Calculated properties

At the r²SCAN+U level, MnSO4 (Pnma) shows a mean Bader charge (Mn) of 1.64 e, a mean Bader charge (S) of 4.10 e and a mean Bader charge (O) of -1.44 e.